DFT results

Compound, Space group, Functional, D_calc [g cm⁻³], Energy relative to competing phases [meV/atom], Atomisation energy per atom [eV atom⁻¹], Density of states at the Fermi level [per eV per atom]
Na-Sn-Bi compound Na₃SnBi₂, "Cmcm, No. 63", r2SCAN+rVV10, 6.21, 39, 2.31, 0.42